DFT (PBEsol) gives cubic Ti-Mn-Fe compound Ti₂MnFe (110) [Fm-3m, No. 225] (8.3 Å film) a work function of 4.67 eV. HSE06 hybrid DFT gives a neutral Br vacancy (11-fold site) in BaBr2 [P31m] (27-atom cell) a theoretical widest gap near the Fermi level of 4.074 eV, a theoretical gap between filled and empty levels of 0.489 eV, a net spin moment of the cell of 1 μB and a largest spin moment on one atom of 0.015 μB. rMS-RPBEl gives cubic ordered FeSi₀.₂₅Ge₀.₇₅ [Im-3m, No. 229] a formation energy of -0.12 eV per atom. DFT-LDA predicts that a neutral In-on-Te antisite in In2TeS [Pmn21] (32-atom cell) has a theoretical gap between filled and empty levels of 0.000 eV. DFT-LDA predicts that a (100) surface slab of calcium bismuth fluoride (CaBi₂F₈) (about 8 Å thick (on the ordered crystal's own axes), with Cl for the outermost F) has an ionization potential of 5.58 eV. DFT (PBEsol) gives trigonal Rh-Ni-Al compound Rh₃NiAl₆ [P3m1, No. 156] a volume of 14.8 Å³ per atom. HSE12s gives tetragonal Sr-Ir-In compound SrIr₂In₂ [P4/nmm, No. 129] a density of states within about 0.4 eV of the Fermi level of 0.338 states/eV per atom. rev-vdW-DF2 gives a neutral silicon-on-niobium antisite defect (Si_Nb) in monoclinic TiSiNbGe₃ [C2, No. 5] (36-atom cell) a density of states within about 0.4 eV of the Fermi level of 0.386 states/eV per atom. DFT (PBEsol) gives platinum-site gold (Au_Pt) (site 3 of 3) in orthorhombic yttrium tantalum platinum germanide (Y₂TaPt₄Ge₃) [C222, No. 21] (1 in 12) a substitution energy of 1.32 eV. PBEsol+DMFT gives the neutral zirconium vacancy (V_Zr) (13-fold site) in tetragonal Zr-Co-Au compound Zr₃Co₂Au [P4/mmm, No. 123] (24-atom cell) a largest lasting moment of a d shell in the paramagnet of 0.493 μB and a largest instantaneous moment of a d shell of 1.507 μB. PBEsol+SOC gives tetragonal manganese germanide (Mn₂Ge) [I4/mmm, No. 139] a net magnetic moment of 1.28 μB per atom. HLE17 predicts that tetragonal ordered CsCl₀.₇₅Br₀.₂₅ (100) [I4/mmm, No. 139] (7.0 Å film) has an electron affinity of 1.22 eV.